Simulation summary

Q: What does Boltzmann equation in r²SCAN give for Ag2Pd3Se4 [P2_1/c] (temperature: 300)?
A: The mean phonon Γ/ω (r2SCAN, 300 K) is 3.2 % and the proportion of the phonon thermal conductivity due to interband tunnelling at 300 K in r2SCAN is 17 %.

Task: estimate the Boltzmann equation in r²SCAN result for Cs2Zn5As4 [Cmcm] (temperature: 300).
Answer: mean phonon Γ/ω (r2SCAN, 300 K) 8.0 %

Task: estimate the Boltzmann equation in r²SCAN result for Sm3NbO7 [P2_1/c] (temperature: 300).
Answer: mean phonon Γ/ω (r2SCAN, 300 K) 2.6 % and fractional contribution of intermode tunnelling to κph at T = 300 K from the phonon Boltzmann equation in r2SCAN 23.98 %

Task: estimate the Boltzmann equation in r²SCAN result for EuTa2WS6 [P-6] (temperature: 300).
Answer: mean phonon Γ/ω (r2SCAN, 300 K) 0.3 % and fractional contribution of intermode tunnelling to κph at T = 300 K from the phonon Boltzmann equation in r2SCAN 0.53 %